Calculated properties

| formula | symmetry | case | functional | remark | result |
|---|---|---|---|---|---|
| Si0.5Ge0.5(100), with OH on each dimer's Si and H on its Ge, on alternate sides of the row | - | band of the Ge-H stretch of GeH bonded to three Si (one mode per cell) at the reacting site before the step O-H* + MoO2Cl2 → O-MoO2Cl* + HCl, 1.2 nm² cell | r²SCAN+rVV10 | one random arrangement of the alloy | vibrational frequency in the harmonic approximation 2042 cm-1; anharmonic vibrational frequency in the Morse approximation 1959 cm-1; ν̃_harm with H replaced by ²H 1453 cm-1 |
| extra nickel atom in amorphous SiO2 with an OH content of one group per six Si atoms | - | charge +1, mean over cells | DD-PBE0 on r²SCAN geometries | not checked against measurements; the glass is a bond-switching model | migration energy barrier to a distance of 10 Å, referenced to the lowest site 1.02 eV |
| the reaction Ru(C6H6)(tmm)* → Ru(CH2C(CH)CH2)(C6H6)* + H* on Ru(0001) precovered with 7.5 CO per nm² | - | 1.59 nm² cell, tmm: trimethylenemethane | harmonic transition-state theory on rev-vdW-DF2 | this method missed its lab check on clean surfaces' barriers; may be too fast, as any rise to the separated fragments isn't counted | log10 k_fwd (s⁻¹) at 200 °C 10.1; log10 k_fwd (s⁻¹) at 300 °C 10.6; log10 k_fwd (s⁻¹) at 400 °C 11.0 |
| cubic Y2O3 | Ia-3 | Co migration by the interstitial mechanism, path: the lowest for long-range travel, charge +1 | PBEsol | the supercell may bias an open shell's anisotropy; not checked against measurements | lowest eigenvalue of the saddle-point elastic dipole tensor relative to the orientation-averaged ground state (positive for lattice expansion) -4.7 eV; intermediate principal value of the saddle-point elastic dipole tensor relative to the orientation-averaged ground state (positive = expansive) 4.7 eV; highest principal value of the activation elastic dipole tensor (saddle point minus orientation-averaged ground state, positive for expansion) 6.2 eV |
| anatase titanium dioxide | - | Y-on-Ti substitution, charge 0, spin 1/2, about C2v symmetry, nucleus: O with 2 Ti at 2.14 Å and 1 Y at 2.33 Å, with the most spin | DD-PBE0 on HSE06 geometries | a lower, rearranged state exists | isotropic part of the ¹⁷O hyperfine tensor -41.2 MHz; A_dip(¹⁷O) (A∥ = A_iso + 2A_dip) -127 MHz; oxygen-17 quadrupole coupling constant (QCC) -14.1 MHz; Voronoi spin population of the atom 0.864 electrons |
| germanium-I | - | pair made of a substitutional N atom and a substitutional B atom, net spin 0 μB at charge 0 and 1 μB at charge -1 | HISS + one-dimensional multiphonon theory with HSE06 coupling | the pair isn't bound at some charges; from an extrapolated curve; other routes probably dominate; such values missed their lab check badly, and real capture can be far faster | hole capture cross-section σp at 300 K via direct multiphonon emission, defect charge q = -1 before capture 9.1e-23 cm² |
| perovskite BaTiO3:In,F (1 In_Ti + 1 F_O per 8 f.u.) | - | lowest arrangement found, stress-free, space group P1, pseudocubic axes a ≤ b ≤ c, single domain at 0 K and fixed strain | r²SCAN+rVV10 with PBEsol's Born charges and ε∞ | this method missed its lab check; the cell is polar, so this may be a frozen ferroelectric's response | dielectric constant along a between fields of ±1 MV/cm 44.8; ΔPa at E = 1 MV/cm (stiffer polarity) 3.18 μC/cm²; stored energy density ∫E dP from 0 to 1 MV/cm along a, in the stiffer sense 1.53 J/cm³; electric-field-induced polarisation at 1 MV/cm along the softer of the ±a directions 4.58 μC/cm²; a-axis stored energy density U at 1 MV/cm for the softer polarity 2.51 J/cm³ |
| regular As-As bond with added 2 H near the interface of Al2O3 on As-terminated GaAs(001) | - | 1.0 Å into the GaAs from interface 1, the upper As-terminated (001) face of GaAs against Al2O3 | HISS | one site in one model; one charge is only metastable; the same calculation in HSE06 missed its lab check | +1/0 trap level above the GaAs valence band edge -0.19 eV |
| gas-phase formation of Nb(CH3CH2O)F4 and HF from NbF5 and CH3CH2OH by protonolysis | - | - | CCSD(T)//ωB97X-D3(BJ) | the same calculation in ωB97M-V missed its lab check on transition metals' reaction enthalpies | 298 K reaction enthalpy -9.4 kJ mol⁻¹ |
| amorphous In-Ga-Zn oxide (In:Ga:Zn = 1:3:6) | - | H atom (of a hydroxyl; nearest O at 0.993 and 1.68 Å; its O has Zn at 1.96 Å (which has 4 O), In at 2.03 Å (4 O)) at interstitial H (charge +1; as a hydroxyl; nearest metals Zn at 2.5 Å, Ga at 2.7 Å, In at 2.8 Å, Zn at 3.0 Å and Zn at 3.1 Å) | LAK on r²SCAN geometries | such values missed their lab check, which had only other elements; a learned potential made the glass | quadrupolar coupling C_Q(²H) 0.208 MHz; quadrupole asymmetry parameter η 0.12 |
| β-Si3N4(0001) surface with 6.0 OH and 6.0 NH groups per nm² | - | Al atom (bonded to 2 C and Cl, and to O of the surface) of intact adsorbed AlMe2Cl, coverage 0.67 per nm² | r²SCAN ΔSCF on r²SCAN+rVV10 geometries | its lab check passed, but had no case like this; the surface is metastable, as it has a lower form; its calibration, in a metal, may not carry over; a bond of the surface opens | Al 2p3/2 core-level binding energy (CLBE, from the surface's pre-adsorption vacuum level, aligned to one measured peak) 78.04 eV |
| clean Si(100)-p(2×2) buckled-dimer surface after addition of 13.5 H atoms per nm² | - | recoil ejection of H from the surface, kick along the outward normal to the H atom, which has 1 H-Si bond to the surface and is outermost, 1.18 nm² cell at 0 K, one trajectory after a recoil of 4.337 eV | r²SCAN molecular dynamics | - | peak restoring force on H 2.79 eV/Å; H rise at F_max 0.89 Å; zenith angle of the direction of travel as the ejected H clears the surface 45 °; kinetic energy of the outgoing hydrogen atom transverse to the surface normal as it comes free 0.24 eV; kinetic energy of the substrate when H clears the surface 0.05 eV; greatest atomic displacement in the substrate at the instant the recoiling H escapes 0.09 Å |
| bilayer of a-HfO2 on top of a-InGa3Zn2O8 | - | Ga atom (bonded to 4 O at 1.84 to 1.87 Å; 2.4 Å from the defect's centre; 2.3 Å into the amorphous InGa3Zn2O8 from the interface) at an O vacancy with added H (charge +3; 4.2 Å into the amorphous InGa3Zn2O8 from the interface) in a stack | PBEsol ΔSCF on HSE06 geometries | atoms' shifts narrowly missed their lab check; one small model of the interface; includes a wider rearrangement of the stack; atoms move off their sites; the passivant doesn't stay bonded at the defect | Ga 2p core-level shift with respect to the mean binding energy in the interior of a-InGa3Zn2O8 without the defect 0.96 eV; Ga 2p initial-state shift with respect to the average binding energy in the interior of the amorphous InGa3Zn2O8 without the defect 0.98 eV; final-state contribution to the Ga 2p core-level shift relative to the mean line inside defect-free amorphous InGa3Zn2O8 -0.02 eV |
| interstitial O in loosely packed, low-density amorphous InGaZnO4 (5.53 g/cm³) | - | at a site where it rests at charge 0 as a peroxide ion, with O bonded to Ga at 1.87 Å, Zn at 1.95 Å, and O bonded to Zn at 1.96 Å, Zn at 2.19 Å | HSE06 (relaxed in HSE06) | a learned potential made the glass; not checked against measurements, and a related check on crystals missed; one site in one model; includes a lasting rearrangement of the glass; the glass itself moved as HSE06 relaxed it | Ec − ε(0/−1) 1.66 eV; ε(0/−2) − Ev 1.19 eV; ε(0/−1) − Ev 1.12 eV |
| In-Ga-Zn oxide (amorphous, 4:1:1 metal atomic ratio) | - | Zn atom (bonded to 4 O; 2.96 Å from the defect) at an O vacancy (charge +2; the missing O was bonded to 2 In and 1 Ga; nearest metals Ga at 2.2 Å, In at 2.3 Å, In at 2.4 Å, Zn at 3.0 Å and In at 3.0 Å) | r2SCAN | not checked against measurements; a learned potential made the glass; includes a lasting rearrangement of the glass; without the cell's charged background, about 0.2 eV higher per unit of positive charge; with the core hole its sign may differ | Zn 1s XPS binding energy shift (initial-state approximation) referenced to the mean of all Zn sites in the defect-free film 0.33 eV; Zn 1s binding energy shift without final-state effects, relative to the same atom in the absence of the defect 0.05 eV |
| clean amorphous Al2O3 surface | - | C atom (bonded to 2 H, C and S) of intact adsorbed EtSH, coverage 0.90 per nm² | r²SCAN on r²SCAN+rVV10 geometries | one small patch, and a learned potential made the glass; at best metastable, as a reacted form is lower | Bader atomic charge q(C) in the electronic ground state -0.10 e; atoms-in-molecules (AIM) charge on C with the core vacancy present and its charge counted -1.09 e; gain in QTAIM electron population of the adsorbate due to the core hole (exaggerates the charge transfer) 0.13 |